DFT results

## In₂GaAl₃Sb₆ in Pmm2, neutral antisite Sb on the Al sublattice (site 1 of 2), 48-atom supercell
HSE06 results
average outward relaxation of the first-neighbor shell around the defect: 0.263 Å
maximum host-atom displacement: 0.300 Å

## Sc₆Sb₅Te in C2/m
PBEsol results
electronic density of states near the Fermi level (within about 0.4 eV): 0.283 states/eV per atom
Voigt–Reuss–Hill shear modulus: 39.72 GPa
Hill-averaged Young's modulus: 100.6 GPa
Poisson's ratio (Hill): 0.266
longitudinal wave velocity of the polycrystalline aggregate: 4.679 km/s
polycrystalline transverse sound velocity: 2.641 km/s